Computed values

formula  system  method  remark  electrons lost per unit area by the lower W (Bader analysis, negative if gained) [e/nm²]  total Bader net charge of the TiN divided by cross-sectional area [e/nm²]  net charge per unit area of the top W from Bader analysis [e/nm²]
body-centred cubic W(110) / melt-quenched TiN / body-centred cubic W(110) structure with a TiN thickness near 5 Å  lowest-energy structure of 3 small-cell samples, stack written from bottom to top, close-packed directions parallel  r2SCAN meta-GGA  a learned potential made the glass; the film has reacted with the leads  2.3  -2.3  0.0